First-principles data

Formula	Symmetry	Theory	Elastic constant C13 [GPa]	Elastic constant C33 [GPa]	Elastic constant C44 [GPa]	Poisson's ratio (Hill average)	Longitudinal speed of sound in a polycrystal [km/s]	Transverse speed of sound in a polycrystal [km/s]
tetragonal MgAg₂SnS₄	#121	PBEsol	54.34	74.73	21.49	0.386	4.307	1.857
tetragonal Ti₂Ir	#139	PBEsol	145.1	275.2	129.9	0.274	5.615	3.134